First-principles data

Formula	Symmetry	Functional	Birefringence	Refractive index	experiment
tetragonal Ag₂BeSiS₄	I4̄, no. 82	r²SCANh, of the electrons alone, at long wavelengths	0.094	2.353	-
triclinic Cu₂ZnSiTeS₃	P1, no. 1	r²SCAN, of the electrons alone, at long wavelengths	0.064	2.791	-
rhombohedral NaInSe₂	R3̄m, no. 166	r²SCAN, of the electrons alone, at long wavelengths	0.395	2.546	-
monoclinic Li₂Al₂CrSbO₈	Cm, no. 8	HSE06, on the structure from r²SCAN+U, of the electrons alone, at long wavelengths	0.041	1.858	-
monoclinic Na₂In₂GeSe₆	Cc, no. 9	r²SCAN, of the electrons alone, at long wavelengths	0.204	2.299	-
MgCdSi2P4	I-4	r²SCANh, of the electrons alone, at long wavelengths	0.013	2.863	-
monoclinic Mn₂V₃O₈	C2/m, no. 12	HSE06, on the structure from r²SCAN+U, of the electrons alone, at long wavelengths	0.415	2.284	-
Pb2TiO4	Pnma	HSE06, of the electrons alone, at long wavelengths	0.090	2.111	-
beta-lithium gallate	-	r²SCAN, of the electrons alone, at long wavelengths	0.032	1.763	refractive index = 1.7399 (at 1064 nm, middle principal value)
chalcopyrite silver indium sulfide	I4̄2d, no. 122	r²SCANh, of the electrons alone, at long wavelengths	0.013	2.444	refractive index = 2.5 (chalcopyrite)
monoclinic CsRb₂LuTe₃	C2/m, no. 12	HSEsol, of the electrons alone, at long wavelengths	0.122	1.897	-
ferroelectric lithium tantalate	R3c, no. 161	r²SCANh, of the electrons alone, at long wavelengths	0.001	2.097	size of the birefringence = 0.002 (stoichiometric, negative sign), refractive index = 2.176 (trigonal, at 633 nm)
ScAsO3	R3m	r²SCAN, of the electrons alone, at long wavelengths	0.126	1.936	-
Mg2Zn2TeSe3	C2	HSEsol, of the electrons alone, at long wavelengths	0.022	2.320	-
LiSrN	P42/mmc	B3LYP, of the electrons alone, at long wavelengths	0.205	2.279	-
rhombohedral CaBi₂Te₄	R3̄m, no. 166	r²SCAN, of the electrons alone, at long wavelengths	0.652	3.724	-
orthorhombic barium magnesium fluoride	Cmc2₁, no. 36	r²SCAN, of the electrons alone, at long wavelengths	0.027	1.500	refractive index = 1.4674 (single crystal, greatest principal value)
senarmontite (antimony trioxide)	-	r²SCANh, of the electrons alone, at long wavelengths	0.000	1.977	refractive index = 2.09 (cubic, powder, at 589 nm, average index); Sb2O3 (valentinite, Pccn): size of the birefringence = 0.17 (single crystal)
orthorhombic strontium zirconate	Pnma, no. 62	r²SCANh, of the electrons alone, at long wavelengths	0.008	2.012	-
Y2Te4O11	C2/c	r²SCANh, of the electrons alone, at long wavelengths	0.269	2.045	-
monoclinic hafnium molybdate	C2/c, no. 15	r²SCANh, of the electrons alone, at long wavelengths	0.057	2.059	-
zircon-type scandium vanadate	-	r²SCANh, of the electrons alone, at long wavelengths	0.177	2.100	-
tetragonal ZnBeTe₂	I4̄2d, no. 122	r²SCANh, of the electrons alone, at long wavelengths	0.025	2.660	-
In2Si2O7	P21/c	r²SCAN, of the electrons alone, at long wavelengths	0.061	1.802	-